Calculated properties

- gaseous AlCl2(NMe3), name: dichloro(trimethylamine)aluminium: binary-encounter-Bethe (BEB) theory on G0W0 levels//ωB97X-D3(BJ) (remark: not checked against measurements) rate coefficient for ionization by electron impact (Maxwell–Boltzmann distribution, k_BT_e = 2 eV) 9e-16 m³/s, rate coefficient for ionization by electron impact (Maxwell–Boltzmann distribution, k_BT_e = 3 eV) 5.8e-15 m³/s, rate coefficient for ionization by electron impact (Maxwell–Boltzmann distribution, k_BT_e = 5 eV) 3.3e-14 m³/s, rate coefficient for ionization by electron impact (Maxwell–Boltzmann distribution, k_BT_e = 10 eV) 1.6e-13 m³/s
- AlHCl2* → AlHCl* + Cl* on Al/Cu-terminated θ-CuAl2(101): harmonic transition-state theory on optB88-vdW//rev-vdW-DF2 (remark: the same calculation in rev-vdW-DF2 missed its lab check on barriers) log10 of the forward rate constant in s⁻¹ at 200 °C 12.3, log10 of the forward rate constant in s⁻¹ at 300 °C 12.5, log10 of the forward rate constant in s⁻¹ at 400 °C 12.7, log10 of the reverse rate constant in s⁻¹ at 300 °C, per site at unit coverages 11.8, log10 of the probability of reaction per surface impingement from the gas at 300 °C 0.0
- the transition state for diffusion of S into the Si-terminated hexagonal MoSi2(10-11) surface, 1.4 S atoms/nm², between its most stable site on the surface and that up to 2.15 Å deep: rev-vdW-DF2 (remark: the saddle leads to a state with a displaced host atom) wavenumber ν̃ of the lower of two localised S modes across the path in a static lattice 254 cm-1, higher of the two S vibrational frequencies perpendicular to the path (host atoms fixed) 417 cm-1
- an O vacancy with added 2 H near the interface of amorphous La2O3 on amorphous HfO2, 0.5 Å into the amorphous HfO2 from interface 1: r2SCAN (remark: one site in one model; this method missed its lab check) length of the O-H bond, charge +2 0.970 Å, harmonic O-H stretch frequency at charge +2 3675 cm-1, anharmonic oxygen-hydrogen stretching wavenumber, charge +2 3493 cm-1, harmonic O–D stretching frequency, charge state +2 2675 cm-1, O-D local vibrational mode (LVM) frequency with anharmonic correction, charge state +2 2578 cm-1
- 4H-SiC (space group P63mc), P on C's site next to vanadium (V, which isn't a vacancy) on Si's site, 4H polytype, charge 0, spin 1, on the quasi-cubic site of C and the quasi-cubic site of Si, about C3v symmetry, nucleus: P with 3 Si at 2.15 to 2.16 Å and 1 V at 2.28 Å, part of the defect, 2.28 Å from the atom with the most spin: r2SCAN on HSE06 geometries (remark: the isotropic part lacks core polarization) isotropic component of the phosphorus-31 hyperfine tensor -64.5 MHz, axial hyperfine parameter b of phosphorus-31 (with A∥ = a + 2b) 0.10 MHz
- Ir(111) with 0.25 ML of O in fcc hollows, (2×2), band of the C-H stretch of CH2 bonded to two C (the highest in wavenumber of 3 such; 2 modes per cell) at the reacting site after the step Ru(EtCp)2 → C14H17Ru* + H* (Ru(EtCp)2 dissociates at a C-H bond of an ethyl's CH3), 1.0 nm² per periodic cell: r2SCAN+rVV10 (remark: the product may have lower forms) average length of the stretching bonds 1.099 Å, interatomic force constant along the bond axis, from the Cartesian Hessian 28.5 eV/Å²
- clean Ge(001)-(2×1) under −3.0% biaxial strain, neutral Sn atom on Ge's site, in-plane supercell area 1.20 nm²: RPBE//r2SCAN+rVV10 (remark: r2SCAN+rVV10 missed its lab check; includes a rearrangement of the surface) segregation energy from the ninth to the third atomic layer (under a dimer row), negative if favourable -0.23 eV, segregation energy from layer 9 to layer 4 (beneath a dimer row), negative if favorable -0.06 eV
- InGaZnO4 (space group P2/m), Li on Zn's site next to W on In's site, Ga and Zn ordered in rows, charge +1, spin 1/2, on the In site with 6 O at a mean 2.19 Å, about C1 symmetry, nucleus: Zn with 4 O at 1.94 to 2.06 Å, 3.51 Å from the atom with the most spin: HSE06 (remark: sensitive to the k-mesh; the isotropic part lacks core polarization) smallest-magnitude principal value of the ⁶⁷Zn hyperfine tensor 4.04 MHz, principal component of A(⁶⁷Zn) with the second-largest absolute value 4.12 MHz, principal component of A(⁶⁷Zn) with the largest absolute value 4.93 MHz
- amorphous Ga-Zn oxide (Ga:Zn = 5:1), O atom (bonded to 2 Ga and 1 Zn; 1.61 Å from the defect) at interstitial H (charge -1; as a hydroxyl; nearest metals Ga at 2.4 Å, Ga at 2.5 Å, Ga at 2.5 Å, Ga at 2.6 Å and Zn at 2.6 Å): LAK on r2SCAN geometries (remark: such values missed their lab check; a learned potential made the glass; metals trap two of the electrons; includes a lasting rearrangement of the glass) ¹⁷O quadrupole coupling constant (C_Q) 4.00 MHz
- rutile tin dioxide, substitutional Al impurity at the Sn site paired with a substitutional Zn impurity at the Sn site (Al_Sn–Zn_Sn), charge -2, spin 1/2, about Cs symmetry, nucleus: O with 1 Al at 1.96 Å and 2 Sn at 2.05 to 2.06 Å, 2.69 Å from the atom with the most spin, mean of 2 alike: HSE06 ¹⁷O principal hyperfine coupling constant (smallest in magnitude) 0.53 MHz, oxygen-17 hyperfine interaction tensor eigenvalue with the middle absolute value 0.67 MHz, largest-magnitude principal value of the ¹⁷O hyperfine tensor -11.4 MHz, core-polarization contribution to the ¹⁷O isotropic hyperfine coupling constant 3.08 MHz
- fluorinated monoclinic HfO2(-111), with 18.3 F per nm², ligand transfer F* + TiCl4 → Cl* + TiFCl3, which hands Cl to a top Hf atom (originally bonded to 5 F and 3 O; already with 2 Cl in place of as many F; already 2.8 Å from its original site), 1.31 nm² cell: r2SCAN+rVV10 (remark: not checked against measurements; includes a rearrangement after desorption; the starting surface has a lower form; the surface is metastable, as it has a lower form) product desorption energy -0.15 eV
- gaseous MoCl6, name: molybdenum hexachloride: CCSD(T)//ωB97X-D3(BJ) (remark: not checked against measurements) vertical IP 10.95 eV
- (101) surface of α-cristobalite SiO2 with 4.9 Q³ silanols/nm², gain peak (mostly the O-H stretch of weakly hydrogen-bonded OH bonded to Si) in the infrared difference spectrum (after less before, reacting groups only, field normal to the surface, 20 cm-1 line width) of the step O-SiMe3* + Al2Me6 → O-Al2Me5* + SiMe4 (earlier: SiMe3(NMe2) binds at O-H and loses NMe2 as HNMe2), 1.6 nm² per periodic cell: r2SCAN+rVV10 (remark: such values missed their lab check in r2SCAN+rVV10; the product may have lower forms) harmonic vibrational wavenumber ν̃ 3713 cm-1
- surface reaction SiHCl3(ad) → SiHCl2(ad) + Cl(ad) on the Si termination of C54-TiSi2(111) in the presence of 5.9 preadsorbed I atoms per nm², slab cell with a surface area of 1.36 nm²: harmonic transition-state theory on RPBE//rev-vdW-DF2 (remark: the layer has a lower arrangement that the search missed; the surface itself rearranges; only an estimate, as no saddle converged; the reactant is unbound in this method, so this means little) log10 of the forward rate constant in s⁻¹ at 200 °C -16.7, log10 of the forward rate constant in s⁻¹ at 300 °C -11.8, log10 of the forward rate constant in s⁻¹ at 400 °C -8.4
- heavily doped Si (Fd-3m) with Pb substituting for 0.781% of the host atoms (3.9×10²⁰ cm⁻³), neutral dopants arranged periodically, fixed undoped r2SCAN cell, without spin-orbit interaction: LAK on r2SCAN geometries (remark: not checked against measurements) change in VBM energy due to doping, with the host atom cores as reference 0.049 eV, spectral weight P_Km(k) of the valence band edge state 94 %, atom-projected weight of Pb at the valence band edge E_V 4.0 %, E_C(doped) − E_C(undoped) with the host cores aligned -0.003 eV, spectral weight P_Km(k) of the conduction band edge state 98 %, fraction of the conduction band edge state on lead 1.2 %
- AlF3 (aluminum fluoride), PKA on the F sublattice, α-AlF3, recoil atom with 2 Al neighbours, 176 atoms, 0 K, launched along [-0.74 -0.26 1 0.58] at 97° to the nearest bonded neighbour, passing 0.1 Å from the F atom 2.9 Å along the track: r2SCAN molecular dynamics (remark: not checked against measurements; from the kinematics of one head-on collision with a free atom) threshold Xe ion energy for any lasting displacement damage 53.7 eV, electron beam energy threshold for any lasting displacement damage 175 keV
- V_Si near the SiO2/4H-SiC(1-100) interface, in 4H-SiC at 1.1 Å from interface 2, a (3C, 1O)-coordinated site: TASK (remark: one site in one model; includes a wider rearrangement of the stack; its rebonding leaves an atom further out short of a bond; not converged with the cell's size; a broken-symmetry spin state; the same calculation in HSE06 missed its lab check) Fermi level above the 4H-SiC VBM at which charge states -2 and -3 have equal formation energy 2.48 eV
- Si (silicon), substitutional Ga dopant paired with a substitutional Sn dopant (Ga_Si–Sn_Si), M_tot = 1 μ_B at q = 0, M_tot = 0 μ_B at q = -1: HSE06 (remark: the pair isn't bound at some charges; from an extrapolated curve; such values missed their lab check) Franck–Condon relaxation energy in charge state 0 after a vertical transition from charge state -1 0.11 eV, Huang-Rhys parameter for charge state 0, from the relaxed geometry of charge state -1 5.1
- Ru (space group P63/mmc), ordered alloy with Sc on 1 of 16 Ru sites, neutral Ru15Sc cell of symmetry P-6m2: PBEsol average lattice parameter a referred to the host unit cell 2.704 Å, mean cell parameter c, normalised to the host cell 4.297 Å
- h-BN-like AlN with 6.25% Hf and 2.08% compensating vacancies on the cation sublattice, constrained to be planar, on a wurtzite-phase (0001) template at -1% epitaxial strain, single quasirandom Al44Hf3N48 supercell: HSE06 on r2SCAN+rVV10 geometries (remark: this method missed its lab check) calculated band gap (counting any defect levels) 3.9 eV
- the aqueous cleavage of the Si-As bond of SiH2(OH)-AsH2 (a cluster model of arsenic-doped silicon) by acid hydrolysis with H3O⁺, 3 further explicit waters, etchant at 1 mol/L, associative path: LC-ωPBE-D3(BJ)/SMD//B3LYP-D4 (remark: this method missed its lab check; no saddle was found, so a constrained structure stands in for it; in ωB97M-V/SMD it lies below a neighboring minimum, so is no barrier from that side; probably too high, as the hydronium must stay beside the bond) free energy of the second transition state (formation of the Si–O bond) relative to the isolated reactants at 25 °C 53.4 kJ mol⁻¹
- the reaction Al(CH3)3* → Al(CH3)2* + CH3* on Al-terminated Al3Ta(110) precovered with 5.7 I per nm², 1.4 nm² cell: r2SCAN+rVV10//rev-vdW-DF2 (remark: the same calculation in rev-vdW-DF2 missed its lab check on clean surfaces' barriers; only an estimate, as no saddle converged; it binds differently on the clean surface; the clean surface's value is doubtful) TS energy shift, covered minus clean surface, gas-referenced 0.71 eV
- beta-Si3N4 (0001) (clean surface), F atom (in CHF; bonded to C) of reacted CHF3 (split into CHF (on N) and 2 × F (on Si)), surface concentration Γ = 0.67 nm⁻²: r2SCAN ΔSCF on r2SCAN+rVV10 geometries (remark: not checked against measurements; the surface is metastable, as it has a lower form; other products may be lower) initial-state component of the F 1s binding energy shift with respect to F bound to C in gaseous CHF3 1.51 eV
- gas-phase oxygen transfer WCp2 + N2O → WOCp2 + N2: r2SCAN-D4//ωB97X-D3(BJ) (remark: the same calculation in ωB97M-V missed its lab check on activation energies; strong spin-orbit coupling is left out; a far lower saddle may exist) enthalpy barrier at 298 K with respect to the free reactants on the triplet potential energy surface 45.4 kJ mol⁻¹
- Co(tmeda)Cl2 + OH → Co(CH3N(CH3)CH2CHN(CH3)CH3)Cl2 + H2O (gas-phase abstraction), tmeda: tetramethylethylenediamine: ωB97X-D3(BJ) C–H bond distance (reacting bond, first reactant) 1.11 Å, Mayer bond order in reactant 1 of the C–H bond involved in the reaction 0.93, q(Co) (Hirshfeld, reactant 1) 0.26 e, partial charge on the reacting carbon atom of the first reactant (Hirshfeld) -0.02 e
- an extra Sc atom in porous organosilicate glass (SiCOH) with two methyl groups to three Si, charge +1, Fermi level at mid-gap, mean over cells' lowest sites: PBEsol on r2SCAN geometries (remark: not checked against measurements; the glass is a bond-switching model) solution energy with respect to elemental bulk Sc -0.41 eV, E_sol (ref. free Sc atom) -4.94 eV
- reaction (MeCp)* → cyclo[C(CH2)CHCHCHCH]* + H* on Si-terminated ZrSi2(021) (axes c < a < b): r2SCAN+rVV10//rev-vdW-DF2 (remark: not checked against measurements) ΔE of reaction with adsorbates at infinite separation -0.56 eV
- NH2 adsorbates on η2-CuAl(001) with Al/Cu termination, b < c < a axis convention, slab cell with a surface area of 1.23 nm²: rev-vdW-DF2 (remark: not checked against measurements; at best metastable in rev-vdW-DF2; may be far too high, as forms that rebuild the surface were set aside) average formation energy per adsorbate at a coverage of 12.2 nm⁻², relative to gas-phase NH3 and H2 -0.46 eV
- gas-phase ligand-exchange reaction HfF4 + SnCl4 → HfClF3 + SnCl3F: PBE0-D3(BJ)//ωB97X-D3(BJ) (remark: not checked against measurements) ΔH of reaction at 298 K 53.8 kJ mol⁻¹
- clean TiN(100), surface Ti atom (bonded to 5 N, and to C of the adsorbate; 0.1 Å above the adsorbate-free surface's top heavy atom; one of 2 alike) beside the adsorbed product of the step ZnEt* → Zn* + Et* (earlier: ZnEt2 dissociates at its bond to Et), surface concentration Γ = 0.86 nm⁻²: PBEsol ΔSCF on r2SCAN+rVV10 geometries (remark: its lab check passed, but had no case like this; its calibration, in a metal, may not carry over; the product may have lower forms) Ti 2p3/2 core-level binding energy (CLBE, Fermi-level reference, aligned to one measured peak) 455.00 eV
- SiO2-on-silicon system with (110) substrate orientation, O atom (bonded to 1 P at 1.59 Å and 1 Si at 1.60 Å with an angle of 166°; bonded to the added P; 4.0 Å into the amorphous SiO2 from the interface) at a Si dangling bond (backed by three O) with P in place of the Si (charge 0; 4.3 Å into the amorphous SiO2 from the interface) in a stack: PBEsol ΔSCF on HSE06 geometries (remark: atoms' shifts narrowly missed their lab check; one small model of the interface) O 1s chemical shift from the average binding energy in the bulk-like region of the amorphous SiO2 in the absence of the defect -0.19 eV, O 1s binding energy shift due to initial-state effects, relative to the line averaged over the interior of the amorphous SiO2 before the defect is introduced 0.06 eV, O 1s binding energy shift arising from final-state effects, relative to the average line inside the amorphous SiO2 in the absence of the defect -0.25 eV
- clean Si0.75Ge0.25(001) with the 2×1 reconstruction, band of the Si-H stretch of SiH2 bonded to two Si (2 modes per cell) at the reacting site after the step Si2H6(g) → Si2H5* + H* (at the two atoms of one dimer (bare Si and bare Si)), 2.4 nm² per periodic cell: r2SCAN+rVV10 (remark: not checked against measurements; the product may have lower forms) out-of-plane IR intensity per cell 12 km/mol